Simulation summary

At the r2SCAN level, Zr5GeSb3 (P63/mcm) shows a N_4d(E$_{F}$) of Zr in states/(eV·Zr atom) of 0.72, a N_4s(E$_{F}$) of Ge in states/(eV·Ge atom) of 0.007, a N_4p(E$_{F}$) of Ge in states/(eV·Ge atom) of 0.14, a N_5s(E$_{F}$) of Sb in states/(eV·Sb atom) of 0.012 and a N_5p(E$_{F}$) of Sb in states/(eV·Sb atom) of 0.11.

According to r2SCAN, orthorhombic Au$_{3}$ZnGa$_{2}$ (Pmmn) has a N_5d(E$_{F}$) of Au in states/(eV·Au atom) of 0.048, a N_3d(E$_{F}$) of Zn in states/(eV·Zn atom) of 0.005, a N_4s(E$_{F}$) of Ga in states/(eV·Ga atom) of 0.083 and a N_4p(E$_{F}$) of Ga in states/(eV·Ga atom) of 0.23.

According to r2SCAN, SrIrAl2 (R3m) has a N_4d(E$_{F}$) of Sr in states/(eV·Sr atom) of 0.33, a N_5d(E$_{F}$) of Ir in states/(eV·Ir atom) of 0.32 and a N_3p(E$_{F}$) of Al in states/(eV·Al atom) of 0.33.

At the r2SCAN level, CaIr2Al3 (Cmcm) shows a N_3d(E$_{F}$) of Ca in states/(eV·Ca atom) of 0.42, a N_5d(E$_{F}$) of Ir in states/(eV·Ir atom) of 0.38 and a N_3p(E$_{F}$) of Al in states/(eV·Al atom) of 0.30.

According to r2SCAN+rVV10, tetragonal Y$_{4}$GeTe$_{3}$ (I4/mmm) has a N_4d(E$_{F}$) of Y in states/(eV·Y atom) of 0.62, a N_4s(E$_{F}$) of Ge in states/(eV·Ge atom) of 0.003, a N_4p(E$_{F}$) of Ge in states/(eV·Ge atom) of 0.11, a N_5s(E$_{F}$) of Te in states/(eV·Te atom) of 0.005 and a N_5p(E$_{F}$) of Te in states/(eV·Te atom) of 0.058.

According to r2SCAN, Ca2Ru2Zn (Immm) has a N_3d(E$_{F}$) of Ca in states/(eV·Ca atom) of 0.17, a N_4d(E$_{F}$) of Ru in states/(eV·Ru atom) of 0.47 and a N_3d(E$_{F}$) of Zn in states/(eV·Zn atom) of 0.016.

According to r2SCAN, monoclinic Sr$_{3}$PdGa$_{3}$ (C2/m) has a N_4d(E$_{F}$) of Sr in states/(eV·Sr atom) of 0.57, a N_4d(E$_{F}$) of Pd in states/(eV·Pd atom) of 0.21, a N_4s(E$_{F}$) of Ga in states/(eV·Ga atom) of 0.028 and a N_4p(E$_{F}$) of Ga in states/(eV·Ga atom) of 1.02.

According to r2SCAN, monoclinic Mg$_{2}$Pd$_{3}$Au$_{4}$ (C2/m) has a N_4d(E$_{F}$) of Pd in states/(eV·Pd atom) of 0.26 and a N_5d(E$_{F}$) of Au in states/(eV·Au atom) of 0.082.

At the r2SCAN level, hexagonal ZrAuGa (P-6m2) shows a N_4d(E$_{F}$) of Zr in states/(eV·Zr atom) of 0.70, a N_5d(E$_{F}$) of Au in states/(eV·Au atom) of 0.081, a N_4s(E$_{F}$) of Ga in states/(eV·Ga atom) of 0.006 and a N_4p(E$_{F}$) of Ga in states/(eV·Ga atom) of 0.094.

According to r2SCAN, cubic Ni$_{3}$ZnGa$_{3}$ (Ia-3d) has a N_3d(E$_{F}$) of Ni in states/(eV·Ni atom) of 0.41, a N_3d(E$_{F}$) of Zn in states/(eV·Zn atom) of 0.009, a N_4s(E$_{F}$) of Ga in states/(eV·Ga atom) of 0.034 and a N_4p(E$_{F}$) of Ga in states/(eV·Ga atom) of 0.25.

According to r2SCAN, tetragonal Sc$_{3}$Co$_{5}$B$_{2}$ (P4/mbm) has a N_3d(E$_{F}$) of Sc in states/(eV·Sc atom) of 0.26, a N_3d(E$_{F}$) of Co in states/(eV·Co atom) of 0.29 and a N_2p(E$_{F}$) of B in states/(eV·B atom) of 0.14.

At the r2SCAN level, orthorhombic Ba$_{3}$Pd$_{2}$Cu (Pnma) shows a N_5d(E$_{F}$) of Ba in states/(eV·Ba atom) of 0.80, a N_4d(E$_{F}$) of Pd in states/(eV·Pd atom) of 0.12 and a N_3d(E$_{F}$) of Cu in states/(eV·Cu atom) of 0.082.

According to r2SCAN, monoclinic Sc$_{2}$Ni (C2/m) has a N_3d(E$_{F}$) of Sc in states/(eV·Sc atom) of 0.75 and a N_3d(E$_{F}$) of Ni in states/(eV·Ni atom) of 0.26.

According to r2SCAN, LaAuAl (P-6m2) has a N_5d(E$_{F}$) of La in states/(eV·La atom) of 0.81, a N_4f(E$_{F}$) of La in states/(eV·La atom) of 0.087, a N_5d(E$_{F}$) of Au in states/(eV·Au atom) of 0.047 and a N_3p(E$_{F}$) of Al in states/(eV·Al atom) of 0.39.

According to r2SCAN, orthorhombic TaW$_{3}$Mo$_{8}$ (Immm) has a N_5d(E$_{F}$) of Ta in states/(eV·Ta atom) of 0.34, a N_5d(E$_{F}$) of W in states/(eV·W atom) of 0.39 and a N_4d(E$_{F}$) of Mo in states/(eV·Mo atom) of 0.42.

At the r2SCAN level, tetragonal ordered W$_{0.8}$Mo$_{0.2}$ (I4/m) shows a N_5d(E$_{F}$) of W in states/(eV·W atom) of 0.33 and a N_4d(E$_{F}$) of Mo in states/(eV·Mo atom) of 0.41.

At the r2SCAN+rVV10 level, Rb2SbBr6 (Fm-3m) shows a N_5s(E$_{F}$) of Sb in states/(eV·Sb atom) of 0.77, a N_5p(E$_{F}$) of Sb in states/(eV·Sb atom) of 0.012 and a N_4p(E$_{F}$) of Br in states/(eV·Br atom) of 0.37.

At the r2SCAN level, hexagonal PdSe (P6$_{3}$/mmc) shows a N_4d(E$_{F}$) of Pd in states/(eV·Pd atom) of 0.37 and a N_4p(E$_{F}$) of Se in states/(eV·Se atom) of 0.48.

At the r2SCAN level, tetragonal Ta$_{3}$Ga$_{2}$ (P4/mbm) shows a N_5d(E$_{F}$) of Ta in states/(eV·Ta atom) of 0.43, a N_4s(E$_{F}$) of Ga in states/(eV·Ga atom) of 0.004 and a N_4p(E$_{F}$) of Ga in states/(eV·Ga atom) of 0.070.

According to r2SCAN, monoclinic Cu$_{2}$Zn$_{2}$Ga (C2/m) has a N_3d(E$_{F}$) of Cu in states/(eV·Cu atom) of 0.079, a N_3d(E$_{F}$) of Zn in states/(eV·Zn atom) of 0.009, a N_4s(E$_{F}$) of Ga in states/(eV·Ga atom) of 0.099 and a N_4p(E$_{F}$) of Ga in states/(eV·Ga atom) of 0.34.

At the r2SCAN level, monoclinic Sr$_{2}$Pd$_{3}$Ga$_{2}$ (C2/m) shows a N_4d(E$_{F}$) of Sr in states/(eV·Sr atom) of 0.37, a N_4d(E$_{F}$) of Pd in states/(eV·Pd atom) of 0.18, a N_4s(E$_{F}$) of Ga in states/(eV·Ga atom) of 0.056 and a N_4p(E$_{F}$) of Ga in states/(eV·Ga atom) of 0.64.

According to r2SCAN, trigonal Ti$_{2}$Co$_{3}$Sn (P-3m1) has a N_3d(E$_{F}$) of Ti in states/(eV·Ti atom) of 0.45, a N_3d(E$_{F}$) of Co in states/(eV·Co atom) of 0.11, a N_5s(E$_{F}$) of Sn in states/(eV·Sn atom) of 0.005 and a N_5p(E$_{F}$) of Sn in states/(eV·Sn atom) of 0.098.

At the r2SCAN level, orthorhombic Sr$_{4}$Pd$_{5}$P$_{5}$ (Cmcm) shows a N_4d(E$_{F}$) of Sr in states/(eV·Sr atom) of 0.24, a N_4d(E$_{F}$) of Pd in states/(eV·Pd atom) of 0.27 and a N_3p(E$_{F}$) of P in states/(eV·P atom) of 0.44.

At the r2SCAN level, rhombohedral Ba$_{2}$RhPdGa$_{6}$ (R-3m) shows a N_5d(E$_{F}$) of Ba in states/(eV·Ba atom) of 0.26, a N_4d(E$_{F}$) of Rh in states/(eV·Rh atom) of 0.54, a N_4d(E$_{F}$) of Pd in states/(eV·Pd atom) of 0.15, a N_4s(E$_{F}$) of Ga in states/(eV·Ga atom) of 0.031 and a N_4p(E$_{F}$) of Ga in states/(eV·Ga atom) of 0.32.

According to r2SCAN, tetragonal Y$_{4}$N$_{3}$ (I4/mmm) has a N_4d(E$_{F}$) of Y in states/(eV·Y atom) of 0.46 and a N_2p(E$_{F}$) of N in states/(eV·N atom) of 0.048.

At the r2SCAN level, tetragonal Zr$_{2}$Sb (I4/mmm) shows a N_4d(E$_{F}$) of Zr in states/(eV·Zr atom) of 0.80, a N_5s(E$_{F}$) of Sb in states/(eV·Sb atom) of 0.008 and a N_5p(E$_{F}$) of Sb in states/(eV·Sb atom) of 0.098.

According to r2SCAN, CeIr2Sn2 (P4/nmm) has a N_5d(E$_{F}$) of Ce in states/(eV·Ce atom) of 0.56, a N_4f(E$_{F}$) of Ce in states/(eV·Ce atom) of 0.51, a N_5d(E$_{F}$) of Ir in states/(eV·Ir atom) of 0.37, a N_5s(E$_{F}$) of Sn in states/(eV·Sn atom) of 0.033 and a N_5p(E$_{F}$) of Sn in states/(eV·Sn atom) of 0.30.

At the r2SCAN level, LaRu2Sb2 (I4/mmm) shows a N_5d(E$_{F}$) of La in states/(eV·La atom) of 0.57, a N_4f(E$_{F}$) of La in states/(eV·La atom) of 0.11, a N_4d(E$_{F}$) of Ru in states/(eV·Ru atom) of 0.50, a N_5s(E$_{F}$) of Sb in states/(eV·Sb atom) of 0.025 and a N_5p(E$_{F}$) of Sb in states/(eV·Sb atom) of 0.15.

At the r2SCAN level, orthorhombic YFeIr (Imma) shows a N_4d(E$_{F}$) of Y in states/(eV·Y atom) of 0.34, a N_3d(E$_{F}$) of Fe in states/(eV·Fe atom) of 0.64 and a N_5d(E$_{F}$) of Ir in states/(eV·Ir atom) of 0.35.

According to r2SCAN, tetragonal Ti$_{2}$RuIr (P4/mmm) has a N_3d(E$_{F}$) of Ti in states/(eV·Ti atom) of 0.77, a N_4d(E$_{F}$) of Ru in states/(eV·Ru atom) of 0.26 and a N_5d(E$_{F}$) of Ir in states/(eV·Ir atom) of 0.84.

At the r2SCAN level, tetragonal Hf$_{2}$Zr$_{2}$O (P4/mmm) shows a N_5d(E$_{F}$) of Hf in states/(eV·Hf atom) of 0.75, a N_4d(E$_{F}$) of Zr in states/(eV·Zr atom) of 0.60 and a N_2p(E$_{F}$) of O in states/(eV·O atom) of 0.029.

According to r2SCAN, hexagonal Mg$_{6}$CoSn$_{2}$ (P-62m) has a N_3d(E$_{F}$) of Co in states/(eV·Co atom) of 0.72, a N_5s(E$_{F}$) of Sn in states/(eV·Sn atom) of 0.028 and a N_5p(E$_{F}$) of Sn in states/(eV·Sn atom) of 0.77.